DFT results

Formula, Symmetry, System, Theory, Result
cubic perovskite KNbO3, -, "+2% biaxial strain in the (001) plane, other dimensions held", PBEsol, minimum optical phonon frequency ω_min at the Γ point (imaginary modes negative) -286.1 1/cm
MnFeNi6, P4/mmm, -, PET-OMat-S (machine-learned potential), minimum optical phonon frequency ω_min at the Γ point (imaginary modes negative) 156.3 1/cm
AuCuFe2As2, P-4m2, -, PET-OMat-S (machine-learned potential), minimum optical phonon frequency ω_min at the Γ point (imaginary modes negative) 16.15 1/cm
Ca3AsI3, Pm-3m, -, PET-MAD-S 1.6 (machine-learned potential), minimum optical phonon frequency ω_min at the Γ point (imaginary modes negative) 28.59 1/cm
YSc2Ga2N5, R-3m, -, PET-OMat-S (machine-learned potential), minimum optical phonon frequency ω_min at the Γ point (imaginary modes negative) 69.19 1/cm
Al4As3Sb, Amm2, -, PBEsol, minimum optical phonon frequency ω_min at the Γ point (imaginary modes negative) 51.85 1/cm
In2GaAl2P5, R3m, +2.4% uniaxial strain along [1-100], r2SCAN, minimum optical phonon frequency ω_min at the Γ point (imaginary modes negative) 44.67 1/cm; average high-frequency dielectric constant 8.680; mean long-wavelength refractive index 2.946
BaLiAgGeSe4, I-4, +3% uniaxial strain along [001], r2SCAN, minimum optical phonon frequency ω_min at the Γ point (imaginary modes negative) 37.27 1/cm